First-principles data

According to r2SCAN, thoreaulite (Ta2SnO6) (-1% [010] uniaxial strain) has a strain energy of 0.624 meV/atom and a uniaxial normal stress (compression negative) of -1.522 GPa.
At the PET-OMAD-S (machine-learned potential) level, intermetallic ScPd2Ga4 (space group R-3m) (uniaxial strain ∥ [11-20]: +2%, transverse dimensions constant) shows a strain energy of 3.195 meV/atom and a uniaxial normal stress (compression negative) of 3.080 GPa.